With r²SCAN+rVV10, we obtain for a free-standing (011) film of 8 cation layers cut from polar orthorhombic (Pca21) Hf0.5Zr0.5O2 (polar axis c, Hf and Zr in alternate planes, with 1 × (3 O replaced by 2 N) on each face per 37 Å² cell) (remark: not checked against measurements) a total energy of the corresponding bulk phase relative to the bulk m-phase (P21/c) of 38.7 meV per cation and a vacuum level of the positively polarized surface relative to the negatively polarized surface of -0.58 eV.
Calculations on a self-supporting (100)-cut sheet of orthorhombic HfO2 (polar space group Pmn2_1, No. 31) made up of 3 layers of cations (orientation given in the axes of a 3.4 × 5.1 × 3.8 Å cell, both faces clean) with one-shot HSE06 on r²SCAN+rVV10 orbitals and geometries (remark: not checked against measurements) yield a total energy of the corresponding bulk phase relative to the bulk m-phase (P21/c) of 136.2 meV per cation.
Calculations on a free-standing (110) film of 6 cation layers cut from tetragonal (P42/nmc) ZrO2 (indexed on a 3.6 × 3.6 × 5.2 Å cell, with 1 × (O replaced by NH) on each face per 26 Å² cell) with LDA on r²SCAN+rVV10 geometries (remark: not checked against measurements) yield a total energy of the corresponding bulk phase relative to the bulk m-phase (P21/c) of 54.7 meV per cation.